Calculated properties

DD-r²SCANH with spin-orbit coupling run on Mg2Hf(CN2)N2 (space group No. 164) finished: excess of the least direct gap over the band gap by DD-r2SCANH = 0.87 eV